r2SCAN+rVV10 run on La6P3TeS2 (C2/m) finished: N(E_F) with SOC = 0.39 per eV per atom
r2SCAN run on Hf3WAl8 (R3m) finished: N(E_F) with SOC = 0.40 per eV per atom, cohesive energy E_c including the spin-orbit interaction = 4.87 eV per atom
r2SCAN+rVV10 run on CsYbTe4 (P4/nbm) finished: N(E_F) with SOC = 0.68 per eV per atom
r2SCAN run on Ba3Pt4Zn2In2 (P-3m1) finished: N(E_F) with SOC = 0.39 per eV per atom
r2SCAN run on MnNiIr2 (I4/mmm) finished: N(E_F) with SOC = 0.85 per eV per atom, cohesive energy E_c including the spin-orbit interaction = 5.35 eV per atom
r2SCAN run on La3Rh8Pt (R-3m) finished: N(E_F) with SOC = 0.86 per eV per atom, cohesive energy E_c including the spin-orbit interaction = 5.52 eV per atom
r2SCAN run on ScMg5Au6 (Immm) finished: N(E_F) with SOC = 0.35 per eV per atom
r2SCAN+rVV10 run on Rb2MgTlSb2 (Ibam) finished: N(E_F) with SOC = 0.14 per eV per atom
r2SCAN run on SrSn8 (I4/mmm) finished: N(E_F) with SOC = 0.56 per eV per atom
r2SCAN+U run on RaY2Mn2O7 (I4/mmm) finished: N(E_F) with SOC = 0.08 per eV per atom
r2SCAN run on YPt2Au3 (Imm2) finished: N(E_F) with SOC = 0.27 per eV per atom
r2SCAN+rVV10 run on SbP2 (C2/m) finished: N(E_F) with SOC = 0.11 per eV per atom
r2SCAN run on MgTi2W (P4/mmm) finished: N(E_F) with SOC = 0.90 per eV per atom, cohesive energy E_c including the spin-orbit interaction = 4.58 eV per atom
r2SCAN+rVV10 run on Y5Bi3 (Pnma) finished: N(E_F) with SOC = 0.45 per eV per atom
r2SCAN run on CrAgAu6 (P4/mmm) finished: N(E_F) with SOC = 0.29 per eV per atom
r2SCAN run on Pd2PtGa8 (C2/m) finished: N(E_F) with SOC = 0.22 per eV per atom
r2SCAN run on Hf2MoMn3 (R-3m) finished: N(E_F) with SOC = 0.52 per eV per atom
r2SCAN run on Cu4Au (I4/m) finished: N(E_F) with SOC = 0.28 per eV per atom
r2SCAN run on Sc6FeSb2 (P-62m) finished: N(E_F) with SOC = 0.65 per eV per atom
r2SCAN+rVV10 run on Na2PuSnSe4 (P2/m) finished: N(E_F) with SOC = 0.65 per eV per atom
r2SCAN run on Ca2Pt6Sb (C2/m) finished: N(E_F) with SOC = 0.54 per eV per atom
r2SCAN run on La2PdPt4Sb3 (P-4m2) finished: N(E_F) with SOC = 0.46 per eV per atom
r2SCAN run on MgAuGe (F-43m) finished: N(E_F) with SOC = 0.34 per eV per atom
r2SCAN run on ZrTi2Bi (Cmcm) finished: N(E_F) with SOC = 0.51 per eV per atom
r2SCAN run on La2IrSn2 (C2/m) finished: N(E_F) with SOC = 0.69 per eV per atom
r2SCAN run on TaNb2Ru (P4/mmm) finished: N(E_F) with SOC = 0.45 per eV per atom, cohesive energy E_c including the spin-orbit interaction = 6.80 eV per atom
r2SCAN run on NbNiAuZn (P4mm) finished: N(E_F) with SOC = 0.69 per eV per atom
r2SCAN run on Y2Ir4AlSi3 (P-4m2) finished: N(E_F) with SOC = 0.50 per eV per atom, cohesive energy E_c including the spin-orbit interaction = 6.25 eV per atom
r2SCAN run on AgIn12Sn6 (R-3) finished: N(E_F) with SOC = 0.43 per eV per atom
r2SCAN run on Pt3As2 (Ibam) finished: N(E_F) with SOC = 0.28 per eV per atom
r2SCAN run on Mg4NbPt5 (P4/mmm) finished: N(E_F) with SOC = 0.34 per eV per atom, cohesive energy E_c including the spin-orbit interaction = 4.72 eV per atom
r2SCAN run on Gd5Sn4 (Pnma) finished: N(E_F) with SOC = 0.36 per eV per atom